First-principles data

Task: estimate the r2SCAN meta-GGA result for LT-TiPtGe.
Answer: me* 0.57 m_e

Q: What does r2SCAN meta-GGA give for GeHfO3 (space group Pm-3m) (P = 3 GPa)?
A: The me* is 0.29 m_e.

Q: What does r2SCAN meta-GGA give for CsKGe2As2 (space group P3m1) (remark: doubtful)?
A: The me* is 0.18 m_e.

Q: What does r2SCAN meta-GGA give for Sr2NbIrO6 (strontium niobium iridium oxide) (space group Fm-3m) (remark: doubtful)?
A: The me* is 0.37 m_e.

Q: What does HSE06+D3 give for C14H6Mn2O6 (space group P-1) (P = 1.5 GPa)?
A: The me* is 5.47 m_e.

Task: estimate the rVV10 result for CIN (space group R3m) (P = 2 GPa).
Answer: me* 0.87 m_e

Q: What does DFT-LDA give for CaBaP2Te3Se3 (space group P1) (remark: doubtful: it relaxed to a cell whose proportions differ from the given one's by over 8%)?
A: The me* is 0.52 m_e.

Q: What does r2SCAN meta-GGA give for Rb2TiWN4 (rubidium titanium tungsten nitride) (space group I-4) (-1% isotropic strain within the (001) plane)?
A: The me* is 0.59 m_e.